Calculated properties

monoclinic CdSbP in C2, no. 5 | PBEsol (remark: without LO-TO splitting) | highest-frequency Γ mode without LO–TO splitting: 416 cm⁻¹
monoclinic Zr₄CN₂O in P2/m, no. 10 | PBEsol | bulk modulus K: 243 GPa
monoclinic AlIn₂SbAs₂ in Cm, no. 8 | HSE06 | calculated energy gap: 0.73 eV
orthorhombic AlNi₂ in Cmc2₁, no. 36, under 5 GPa | PBEsol | lowest optical-branch frequency at the BZ center (negative for an imaginary mode): 84.26 cm⁻¹
trigonal Al₃Fe₂ in P-3m1, no. 164 | HSE06 (remark: not the ground state) | electronic DOS in a window of about ±0.2 eV centered on the Fermi energy: 0.188 states/eV per atom | spin polarization near EF: -14.35 % | maximum local spin moment: 2.730 μB
tetragonal AgKSe in P4/nmm, no. 129, under +5.4% shear between [001] and [110] | r2SCAN | lowest optical-branch frequency at the BZ center (negative for an imaginary mode): 41.25 cm⁻¹
cubic NiCuH₃ in Pm-3m, no. 221 | r2SCAN | electronic DOS in a window of about ±0.2 eV centered on the Fermi energy: 0.146 states/eV per atom
tetragonal AlP (aluminum phosphide) in I4mm, no. 107 | r2SCAN | calculated density: 2.742 g cm⁻³ | average nearest-neighbor distance ⟨dNN⟩: 2.373 angstrom | unit-cell parameter a: 3.428 angstrom | c: 5.973 angstrom | ⟨d⟩ from the Al site to its 5 NNs: 2.475 angstrom [experimental value: AlP (zincblende, F-43m): density 2.424 g/cm³ (calculated from crystal structure)]
monoclinic SnSr₂O₂S₂ in C2/m, no. 12 | r2SCAN | unit-cell parameter a: 12.14 angstrom | b-axis length: 3.830 angstrom | c: 7.024 angstrom | calculated density: 4.638 g cm⁻³ | average nearest-neighbor distance ⟨dNN⟩: 2.298 angstrom | lattice parameter β (conventional cell): 121.2 °
cubic Sn₂Sc₆O in Fm-3m, no. 225 | r2SCAN | formation enthalpy: -1.12 eV/atom
tetragonal TaNO in I4₁md, no. 109, (001)-plane biaxial strain: -0.75% | HSE06 | calculated energy gap: 2.66 eV [experimental value: unstrained TaNO (P21/c): band gap 2.5 eV (approximate value)]
tetragonal InCd₂NaS₄ in I-42m, no. 121 | PBEsol | bulk modulus K: 48 GPa
rhombohedral IrLiSe₂ in R-3m, no. 166, (11-20)-plane biaxial strain: +1.5% | WC | average volume per atom: 18.7 A^3/atom
monoclinic Pb₂Si₃C₃ in Pm, no. 6 | rVV10 | electronic DOS in a window of about ±0.2 eV centered on the Fermi energy: 0.290 states/eV per atom
monoclinic AlIn₂YN₄ in Pm, no. 6 | HSE06 | calculated density: 5.717 g cm⁻³ | average nearest-neighbor distance ⟨dNN⟩: 2.038 angstrom | unit-cell parameter a: 5.437 angstrom | b-axis length: 3.480 angstrom | c: 6.164 angstrom | lattice parameter β (conventional cell): 90.55 °
monoclinic ordered CuAlSe₀.₅S₁.₅ in Pm, no. 6 | PBEsol | bulk modulus K: 13 GPa
CoPd5 in P-62m, +0.75% biaxial strain in the (10-10) plane | HSE06 (remark: doubtful: the cells may be in different spin or electronic states, so their differences needn't come from the stated change) | electronic DOS in a window of about ±0.2 eV centered on the Fermi energy: 0.566 states/eV per atom | spin polarization near EF: -61.95 % | maximum local spin moment: 2.675 μB | strain energy per atom: -62.98 meV/atom | average in-plane stress (tensile positive): 1.549 GPa
tetragonal HfInPd₂ in P4/mmm, no. 123, keeping the Pd₂InAl lattice | r2SCAN-L | electronic DOS in a window of about ±0.2 eV centered on the Fermi energy: 0.627 states/eV per atom | avg. Fermi velocity vF: 4.876 10⁵ m/s
trigonal SnC (tin carbide) in P3m1, no. 156, (0001)-plane biaxial strain: +0.8% | MACE-MPA-0 (machine-learned potential) | average volume per atom: 16.3 A^3/atom
tetragonal ordered Mg₀.₂₅Hg₀.₇₅O in P-4m2, no. 115 | r2SCAN | calculated density: 8.904 g cm⁻³ | average nearest-neighbor distance ⟨dNN⟩: 2.160 angstrom | unit-cell parameter a: 3.467 angstrom | c: 10.70 angstrom | ⟨d⟩ from the Hg site to its 4 NNs: 2.267 angstrom
orthorhombic InZn₂LaGe in Imm2, no. 44 | LDA | formation enthalpy: -0.43 eV/atom
tetragonal Pt₈Co in I4/mmm, no. 139 | SevenNet-0 (machine-learned potential) | average volume per atom: 15.3 A^3/atom
trigonal W₅Nb in P-3m1, no. 164 | LAK | electronic DOS in a window of about ±0.2 eV centered on the Fermi energy: 0.320 states/eV per atom
orthorhombic Sn₂YLa in Amm2, no. 38 | SevenNet-l3i5 (machine-learned potential) (remark: without LO-TO splitting) | highest-frequency Γ mode without LO–TO splitting: 147 cm⁻¹
orthorhombic SnIr₃Ti₃Li₃Si₂ in Imm2, no. 44, (100)-plane biaxial strain: +1.5% | PET-OMAD-S (machine-learned potential) (remark: without LO-TO splitting) | highest-frequency Γ mode without LO–TO splitting: 476 cm⁻¹
orthorhombic PbLi₂Te₃ in Imm2, no. 44 | PBEsol | average volume per atom: 32.3 A^3/atom
monoclinic ordered Ta₀.₅Nb₀.₅Pt in C2/m, no. 12, (001)-plane biaxial strain: +0.8% | PET-MAD-S 1.6 (machine-learned potential) | strain energy per atom: 2.938 meV/atom | average in-plane stress (tensile positive): 3.504 GPa
Ag2CdGeTe2Se2 in C2, -0.75% biaxial strain in the (100) plane | GW (G₀W₀@r2SCAN) | calculated min. direct gap: 0.641 eV
Ti2CuAl5 in P4/mmm | WC | electronic DOS in a window of about ±0.2 eV centered on the Fermi energy: 0.950 states/eV per atom
rhombohedral ordered In₀.₆Al₀.₄P₀.₈As₀.₂ in R3m, no. 160 | HSE06 (remark: doubtful: it includes the strain energy of another functional's geometry) | formation enthalpy: -0.46 eV/atom
tetragonal Ga₂GeS in I-42d, no. 122 | PBEsol | calculated energy gap: 0.68 eV
trigonal VMoS₂Se₂ in P3m1, no. 156 | rVV10 | elastic modulus C13: 13.86 GPa | elastic modulus C33: 54.01 GPa | elastic modulus C44: 11.21 GPa | maximum local spin moment: 0.798 μB | ν_VRH: 0.262